Computed values

DFT (PBEsol) run on Ti2SeS in P-3m1, 2 + 2 superlattice finished: density of states within about 0.4 eV of the Fermi level = 0.593 states/eV per atom
DFT-LDA run on AuNi3 in C2/m, no. 12 finished: density of states within about 0.4 eV of the Fermi level = 1.521 states/eV per atom, spin polarisation near the Fermi level = -56.30 %, largest spin moment on one atom = 0.551 μB
MN15-L run on CsCl-type ruthenium monoaluminide finished: density of states within about 0.4 eV of the Fermi level = 0.720 states/eV per atom
DFT (PBEsol) run on NiCoMn6 in P-6m2, no. 187, 1/1 SL finished: density of states within about 0.4 eV of the Fermi level = 1.360 states/eV per atom, spin polarisation near the Fermi level = 0.43 %, largest spin moment on one atom = 0.140 μB
DFT-LDA run on Cu3Li in I4/mmm, no. 139 finished: density of states within about 0.4 eV of the Fermi level = 0.287 states/eV per atom
DFT (PBEsol) run on Mn2Fe4SiGe in P4/mmm, 1 + 1 superlattice finished: density of states within about 0.4 eV of the Fermi level = 0.888 states/eV per atom, spin polarisation near the Fermi level = -20.43 %, largest spin moment on one atom = 2.352 μB, magnetocrystalline anisotropy (positive for an easy axis) = -0.070 meV/atom, magnetocrystalline anisotropy per volume (positive for an easy axis) = -1.001 MJ/m³, orbital moment of the most magnetic element = 0.019 μB
DFT-LDA run on AgAu4La in F-43m, no. 216 finished: density of states within about 0.4 eV of the Fermi level = 0.510 states/eV per atom
hybrid DFT (HSE06) run on TaRh2Ni in Amm2 (remark: doubtful: the average over energy may be far from the value at the Fermi level itself, and can even change the other way) finished: density of states within about 0.4 eV of the Fermi level = 0.541 states/eV per atom
DFT-LDA run on PdPtGe in P4/nmm, no. 129 finished: density of states within about 0.4 eV of the Fermi level = 0.192 states/eV per atom
hybrid DFT (HSE06) run on AlWTa2 in P4/mmm, no. 123 finished: density of states within about 0.4 eV of the Fermi level = 0.395 states/eV per atom
WC run on CuNb5 in Cmmm, no. 65 finished: density of states within about 0.4 eV of the Fermi level = 1.036 states/eV per atom
TASK run on CuPdTe2Se2 in P2/m, no. 10, 1/1 SL finished: density of states within about 0.4 eV of the Fermi level = 0.493 states/eV per atom